Simulation summary

Task: estimate the LDA result for substitutional mercury on the gallium site (site 2 of 2) in tetragonal Ga3V (space group I4/mmm) (sublattice concentration 1/27).
Answer: density of states within about 0.4 eV of the Fermi energy 0.368 states/eV per atom

Task: estimate the HISS result for tetragonal MoSi7C8 (space group I-4m2).
Answer: density of states within about 0.4 eV of the Fermi energy 0.002 states/eV per atom and maximum atom-resolved spin moment 1.207 μ_B

Q: What does AM05 give for tetragonal AlCoIrHf (space group I-4m2)?
A: The density of states within about 0.4 eV of the Fermi energy is 0.500 states/eV per atom, the spin polarization ratio near the Fermi energy is 14.63 % and the maximum atom-resolved spin moment is 0.880 μ_B.

Q: What does r2SCAN give for substitutional niobium on the titanium site (next to 3 C and 1 N) in monoclinic Ti8C3N2 (space group C2/m) (sublattice concentration 1/16)?
A: The density of states within about 0.4 eV of the Fermi energy is 0.473 states/eV per atom.